Calculations on the (11-20) BAlNP surface (#160) (4.7 Å film) with DFT-PBEsol yield a mean nearest-neighbor separation of 1.687 Å, a vertical distance between the film's topmost and bottommost nuclei of 3.634 Å and a minimum distance between any two atoms of 1.416 Å.